Compound & Space group & Theory & Lattice constant a [Å] & Lattice constant b [Å] & Lattice constant c [Å] \\
\hline
Cd$_6$SSe$_5$ & Cm & r²SCAN & 22.41 & 4.314 & 7.032 \\